First-principles data

Q: What does DFT (r2SCAN) give for AgAlTe₂ (silver aluminium telluride) (Fdd2)?
A: The lattice parameter a is 9.013 angstrom, the length of lattice vector b is 9.012 angstrom, the c lattice constant is 12.09 angstrom, the mass per unit volume is 5.277 g/cc, the average distance from each atom to its closest neighbor is 2.674 angstrom and the average distance from Al to its 4 nearest neighbors is 2.634 angstrom.

Task: estimate the DFT (PBEsol) result for a neutral Bi antisite on the In site (next to 1 Bi and 3 P) in In₂Al₂P₃Bi (Pm) (32-atom cell).
Answer: calculated maximum bandgap in the neighbourhood of the Fermi energy 0.217 eV and calculated HOMO-LUMO gap 0.217 eV

Q: What does DFT (LDA) give for a neutral In antisite on the Cu site in CuInSnO₄ (Imma) (28-atom cell)?
A: The N(E) within ~0.4 eV of EF is 0.199 states/eV per atom, the cell spin magnetic moment is 0.000 Bohr magnetons and the maximum atom-resolved spin moment is 0.000 Bohr magnetons.

Q: What does DFT (PBE) give for a freestanding sheet of Bi₂InSbTe₆?
A: The calculated maximum bandgap in the neighbourhood of the Fermi energy is 0.338 eV and the calculated HOMO-LUMO gap is 0.338 eV.